Computed values

zinc blende ZnSe was studied in r2SCAN, where its mass per unit volume equals 5.27 g cm⁻³, its energy relative to competing phases equals -527 meV/atom and its cohesive energy per atom equals 2.85 eV per atom. In the lab, it shows a density of 5.262 g/cm³ (zincblende) and a cohesive energy of 2.58 eV per atom (heats of formation).
hexagonal ZrBeB in P-6m2, No. 187 was studied in r2SCAN, where its mass per unit volume equals 5.23 g cm⁻³, its energy relative to competing phases equals 19 meV/atom, its cohesive energy per atom equals 5.86 eV per atom and its DOS at the Fermi level equals 0.35 per eV per atom.
Within PBEsol, tetragonal Y3AlSi5 in I41md, No. 109 is found to have a mass per unit volume of 4.20 g cm⁻³, an energy relative to competing phases of 69 meV/atom and a DOS at the Fermi level of 0.43 per eV per atom.
Within PBEsol, Pb2SnTa4O13 in Cm is found to have a mass per unit volume of 8.26 g cm⁻³ and an energy relative to competing phases of 5 meV/atom.
Within r²SCAN+U, rhombohedral V6B14O25NI in R3, No. 146 is found to have a mass per unit volume of 3.61 g cm⁻³ and an energy relative to competing phases of 55 meV/atom.
rhombohedral KIrSe2 in R-3m, No. 166 was studied in r²SCAN+rVV10, where its mass per unit volume equals 7.19 g cm⁻³, its energy relative to competing phases equals -12 meV/atom and its cohesive energy per atom equals 4.24 eV per atom.
Ti9Ge2N8 in P-3m1 was studied in r2SCAN, where its mass per unit volume equals 5.66 g cm⁻³, its energy relative to competing phases equals 33 meV/atom, its cohesive energy per atom equals 6.32 eV per atom and its DOS at the Fermi level equals 0.38 per eV per atom.
Within r²SCAN+U, monoclinic Rb3LaMo2O8 in P21, No. 4 is found to have a mass per unit volume of 4.66 g cm⁻³.
orthorhombic ReMn2CuSi5 in Imm2, No. 44 was studied in r2SCAN, where its mass per unit volume equals 7.82 g cm⁻³, its energy relative to competing phases equals 75 meV/atom and its cohesive energy per atom equals 4.80 eV per atom.
cubic InZr3N4 in Pm-3m, No. 221 was studied in r2SCAN, where its mass per unit volume equals 7.47 g cm⁻³, its energy relative to competing phases equals 263 meV/atom, its cohesive energy per atom equals 6.15 eV per atom and its DOS at the Fermi level equals 0.30 per eV per atom.
Within r²SCAN+rVV10, orthorhombic CsKIn2Sb8 in Pmn21, No. 31 is found to have a mass per unit volume of 5.23 g cm⁻³, an energy relative to competing phases of 4 meV/atom and a cohesive energy per atom of 2.75 eV per atom.
hexagonal Nb5MoB12 in P6/mmm, No. 191 was studied in r2SCAN, where its mass per unit volume equals 6.96 g cm⁻³, its energy relative to competing phases equals 43 meV/atom, its cohesive energy per atom equals 6.90 eV per atom and its DOS at the Fermi level equals 0.38 per eV per atom.
Within r²SCAN+U, rhombohedral Ra2SrMoO6 in R-3, No. 148 is found to have a mass per unit volume of 7.44 g cm⁻³ and an energy relative to competing phases of -59 meV/atom.
monoclinic HfTiO4 in P2/c, No. 13 (no spin) was studied in r2SCAN, where its mass per unit volume equals 7.72 g cm⁻³. In the lab, HfTiO4 (Pbcn) shows a density of 7.21 g/cm³.
GdTiMoO6 in P21/c was studied in r²SCAN+U, where its mass per unit volume equals 6.19 g cm⁻³ and its energy relative to competing phases equals 19 meV/atom.
Within r2SCAN, trigonal CeThON2 in P3m1, No. 156 is found to have a mass per unit volume of 8.95 g cm⁻³, an energy relative to competing phases of 43 meV/atom and a cohesive energy per atom of 6.85 eV per atom.
Within r2SCAN, monoclinic Ac2Be2O5 in C2/c, No. 15 is found to have a mass per unit volume of 8.30 g cm⁻³, an energy relative to competing phases of -3 meV/atom and a cohesive energy per atom of 6.53 eV per atom.
Within PBEsol, cubic YZr6NbN8 in Fm-3m, No. 225 is found to have a mass per unit volume of 7.38 g cm⁻³, an energy relative to competing phases of 24 meV/atom and a DOS at the Fermi level of 0.33 per eV per atom.
Within r2SCAN, orthorhombic PtI2 in Pnnm, No. 58 is found to have a mass per unit volume of 6.86 g cm⁻³ and a cohesive energy per atom of 2.91 eV per atom. Measurements on PtI2 (P21/c) find a density of 7.65 g/cm³. Measurements on PtI2 (phase not stated) find a cohesive energy of 2.87 eV per atom (heats of formation).
Mg3Zr4N7 in Cmmm was studied in PBEsol, where its mass per unit volume equals 5.62 g cm⁻³, its energy relative to competing phases equals 1 meV/atom and its DOS at the Fermi level equals 0.08 per eV per atom.
Within PBEsol, tetragonal Ni3H2Se in P4/nmm, No. 129 is found to have a mass per unit volume of 7.26 g cm⁻³, an energy relative to competing phases of 11 meV/atom and a DOS at the Fermi level of 0.64 per eV per atom.
Co2Ni3As2 in Ibam was studied in r2SCAN, where its mass per unit volume equals 9.07 g cm⁻³, its energy relative to competing phases equals 110 meV/atom, its cohesive energy per atom equals 4.27 eV per atom and its DOS at the Fermi level equals 0.54 per eV per atom.
Cu3WO6 in Pa-3 was studied in r²SCAN+U, where its mass per unit volume equals 6.64 g cm⁻³ and its energy relative to competing phases equals 21 meV/atom. Experimentally, Cu3WO6 (Pa-3) has a density of 6620 kg/m³.
tetragonal MgHg4S5 in I-4m2, No. 119 was studied in r²SCAN+rVV10, where its mass per unit volume equals 6.57 g cm⁻³, its energy relative to competing phases equals 50 meV/atom and its cohesive energy per atom equals 2.50 eV per atom.
Within r2SCAN, monoclinic Cu2B2SeS3 in C2, No. 5 is found to have a mass per unit volume of 4.57 g cm⁻³, an energy relative to competing phases of 21 meV/atom and a cohesive energy per atom of 4.31 eV per atom.
Within r2SCAN, hexagonal MgNi3B2 in P6222, No. 180 is found to have a mass per unit volume of 6.26 g cm⁻³, an energy relative to competing phases of -118 meV/atom, a cohesive energy per atom of 5.07 eV per atom and a DOS at the Fermi level of 0.21 per eV per atom.
Within r2SCAN, hexagonal NiPdSi in P-62m, No. 189 is found to have a mass per unit volume of 8.60 g cm⁻³, an energy relative to competing phases of 41 meV/atom, a cohesive energy per atom of 5.08 eV per atom and a DOS at the Fermi level of 0.23 per eV per atom.
Within r2SCAN, monoclinic HfNb2Cu in C2/m, No. 12 (no spin) is found to have a mass per unit volume of 10.23 g cm⁻³, a cohesive energy per atom of 5.84 eV per atom and a DOS at the Fermi level of 1.007 per eV per atom.
Within r2SCAN, MgAl4HfN6 in Cm is found to have a mass per unit volume of 4.78 g cm⁻³, an energy relative to competing phases of 91 meV/atom and a cohesive energy per atom of 5.82 eV per atom.
orthorhombic RhIr2V3O12 in Imm2, No. 44 was studied in r²SCAN+U, where its mass per unit volume equals 6.27 g cm⁻³ and its energy relative to competing phases equals 46 meV/atom.
Zr2Nb2MoN6 in Cmcm was studied in r2SCAN, where its mass per unit volume equals 7.18 g cm⁻³, its energy relative to competing phases equals -90 meV/atom and its cohesive energy per atom equals 6.79 eV per atom.
rhombohedral Co2O3 in R-3c, No. 167 was studied in r²SCAN+U, where its mass per unit volume equals 6.49 g cm⁻³ and its energy relative to competing phases equals 44 meV/atom. In the lab, Co2O3 (phase not stated) shows a density of 5.18 g/cm³ (given as specific gravity).